First-principles data

tetragonal CrAu2 (I4/mmm), +2.4% strain applied along the [001] axis by LDA (VWN) → calculated band gap 0.00 eV
tetragonal Rb5RhTeO2 (P4/mmm), fixed Rb5RhSeO2 cell by DD-r2SCANH → net magnetic moment 0.22 μB per atom
hexagonal W2GaC (P63/mmc) by BLYP → volume 14.1 Å³ per atom
tetragonal LiAgScAlS4 (I-4) by r2SCAN → elastic Debye temperature 273.5 K
tetragonal CrMoN2 (P4/mmm) by PBEsol → net magnetic moment 0.46 μB per atom
tetragonal VCuSn2 (P4/mmm) by r2SCAN (remark: not the ground state; doubtful) → formation energy 0.29 eV per atom
Sb3S4 (R-3m) by LDA → formation energy -0.22 eV per atom
hexagonal LaCmBr3Cl3 (P-6), +1.5% strain applied along the [11-20] axis by r2SCAN → largest spin moment on one atom 6.539 μB
orthorhombic Y6Rh2Al5ZnGe4 (Amm2) by r2SCAN → density of states within about 0.4 eV of the Fermi level 0.262 states/eV per atom
tetragonal Ta2PdSb3 (P-4m2) by PET-OMat-S (machine-learned potential) → bulk modulus 125 GPa
In4AsSb3 (I-42m) by r2SCAN → shear modulus (Hill average) 23.66 GPa, Young's modulus (Hill average) 60.65 GPa, elastic constant C11 67.51 GPa, elastic constant C12 35.76 GPa, elastic constant C13 35.86 GPa, elastic constant C33 67.19 GPa
beta-InSe (P63/mmc), +2% strain applied along the [0001] axis by LDA → volume 28.8 Å³ per atom
monoclinic C29H23OP (Cc), P = 1 GPa by HSE06+D3(BJ) → calculated band gap 4.51 eV
orthorhombic MgHgZnTe3 (Imm2), +1.8% [010]/[001] shear strain by PBEsol → hole mass (harmonic mean over directions) 0.179 m_e, energy relative to the unstrained cell 0.649 meV/atom, shear stress 0.363 GPa
tetragonal YAlTa2O8 (I-4) by HSE06+BSE → binding energy of the lowest direct exciton 0.694 eV, energy of the lowest bright exciton 4.309 eV, refractive index at 589 nm with excitons 2.192
LiSeAsS (Cm), -1% biaxial strain in the (100) plane by r2SCAN → onset of strong absorption (10 per μm) 0.771 eV, reflectance at 589 nm 38.19 %, refractive index at 589 nm 2.868, extinction coefficient at 589 nm 1.897, refractive index at 193 nm 2.075, extinction coefficient at 193 nm 1.408
CsAcSe2 (P63/mmc) by PBEsol → lowest optical phonon at the zone centre (negative if imaginary) 25.50 cm⁻¹
monoclinic BaVAs2O8 (C2/m), (001) in-plane biaxial strain of -0.5% by r2SCAN → net magnetic moment 0.08 μB per atom
orthorhombic MgIn2AlSn2 (Ibam) by HSE06 (remark: doubtful: it includes the strain energy of another functional's geometry) → formation energy 0.02 eV per atom
trigonal Si3C2Sn (P3m1), P = 12 GPa by HSE06 → volume 14.0 Å³ per atom
rhombohedral Fe5Co2Pd (R3m) by r2SCAN → volume 12.1 Å³ per atom
monoclinic TaNb2MoC4 (Cm) by PBEsol → lowest optical phonon at the zone centre (negative if imaginary) 83.23 cm⁻¹
tetragonal NiGeO2 (P4/nmm) by r2SCAN+rVV10 → lattice constant a 3.607 Å, lattice constant c 7.542 Å, density 5.527 g/cm³, mean distance to the nearest neighbour 1.909 Å
tetragonal AuAlS2 (P42/m) by mBJ (remark: doubtful) → hole mass (harmonic mean over directions) 1.377 m_e
YFeB (P4/nmm), at 8 GPa by rMS-RPBEl (remark: doubtful: it relaxed to a cell whose proportions differ from the given one's by over 8%) → net magnetic moment 0.52 μB per atom
rhombohedral TaRuCu3Pt (R3m) by r2SCAN → calculated band gap 0.00 eV
rhombohedral CsS3F (R3m) by PBEsol (remark: doubtful) → hole mass (harmonic mean over directions) 5.189 m_e
monoclinic AuSn2Sb3 (Cc) by PET-OMat-S (machine-learned potential) → volume 35.2 Å³ per atom
triclinic C4H8N2O2Se (P-1), uniaxial ε_[010] = +3%, ε⊥ = 0 by r2SCAN+D3(BJ) (remark: doubtful) → mean electron effective mass 3.90 electron masses
tetragonal Rb2LiAuH6 (I4/mmm), +1% strain applied along the [100] axis by GLLB-SC (remark: doubtful) → hole mass (harmonic mean over directions) 1.204 m_e
triclinic C7H6ClNO2 (P-1), P = 6 GPa by r2SCAN (remark: doubtful) → mean electron effective mass 3.90 electron masses
tetragonal Ti5ZnSi2 (I4/mmm) by PET-OMAD-S (machine-learned potential) (remark: without LO-TO splitting) → highest zone-center phonon frequency 359 cm⁻¹